Computed values

| crystal | system | method | remark | result |
|---|---|---|---|---|
| gaseous CuF(dmap)⁺ | triplet, cation of: (1-dimethylamino-2-propoxo)fluorocopper | B2GP-PLYP-D3(BJ)//ωB97X-D3(BJ) | the singlet is spin-contaminated, so the true gap is probably about twice this; a ground state's spin is unsure; the ion is at best metastable | relative electronic energy of the singlet (triplet = 0) 0.05 eV |
| gaseous WCp(CO)⁺ | triplet, cation of: carbonyl(cyclopentadienyl)tungsten | r²SCAN-D4//ωB97X-D3(BJ) | the singlet is spin-contaminated, so the true gap is probably about twice this | relative electronic energy of the singlet (triplet = 0) 0.31 eV |
| gaseous MoCl4(PMe3)2 | name: tetrachlorobis(trimethylphosphine)molybdenum | B2GP-PLYP-D3(BJ)//ωB97X-D3(BJ) | the singlet is spin-contaminated, so the true gap is probably about twice this | relative electronic energy of the singlet (triplet = 0) 0.41 eV |
| gaseous TiMeCl | name: chloro(methyl)titanium | r²SCAN-D4//ωB97X-D3(BJ) | the singlet is spin-contaminated, so the true gap is probably about twice this | relative electronic energy of the singlet (triplet = 0) 0.41 eV |
| gaseous Ru(OMe)3⁻ | triplet, anion of: trimethoxoruthenium | B2GP-PLYP-D3(BJ)//ωB97X-D3(BJ) | a ground state's spin is unsure | relative electronic energy of the singlet (triplet = 0) 0.04 eV; electronic energy difference E(quintet) − E(triplet) 0.26 eV |
| gaseous TaO⁻ | triplet, anion of: tantalum monoxide | r²SCAN-D4//ωB97X-D3(BJ) | the singlet is spin-contaminated, so the true gap is probably about twice this | relative electronic energy of the singlet (triplet = 0) 0.04 eV |
| gaseous WOF⁺ | triplet, cation of: fluorooxotungsten | r²SCAN-D4//ωB97X-D3(BJ) | the singlet is spin-contaminated, so the true gap is probably about twice this | relative electronic energy of the singlet (triplet = 0) 0.23 eV |
| gaseous Rh(chd)⁻ | triplet, anion of: (1,3-cyclohexadiene)rhodium | ωB97M-V//ωB97X-D3(BJ) | the singlet is spin-contaminated, so the true gap is probably about twice this | relative electronic energy of the singlet (triplet = 0) 0.15 eV |
| gaseous Nb(NtBu)(NEt2) | name: (tert-butylimido)(diethylamido)niobium | ωB97M-V//ωB97X-D3(BJ) | the singlet is spin-contaminated, so the true gap may differ much; a ground state's spin is unsure | relative electronic energy of the singlet (triplet = 0) 0.06 eV |
| gaseous Rh(N2)⁺ | triplet, cation of: (dinitrogen)rhodium | r²SCAN-D4//ωB97X-D3(BJ) | the singlet is spin-contaminated, so the true gap is probably about twice this | relative electronic energy of the singlet (triplet = 0) 0.48 eV |
| gaseous WCl3(OH) | name: trichloro(hydroxo)tungsten | r²SCAN-D4//ωB97X-D3(BJ) | the singlet is spin-contaminated, so the true gap is probably about twice this | relative electronic energy of the singlet (triplet = 0) 0.33 eV |
| gaseous Ni(dmap)⁻ | triplet, anion of: (1-dimethylamino-2-propoxo)nickel | B2GP-PLYP-D3(BJ)//ωB97X-D3(BJ) | the singlet is spin-contaminated, so the true gap is probably about twice this; a ground state's spin is unsure; an electronic state is unsure | relative electronic energy of the singlet (triplet = 0) -0.66 eV |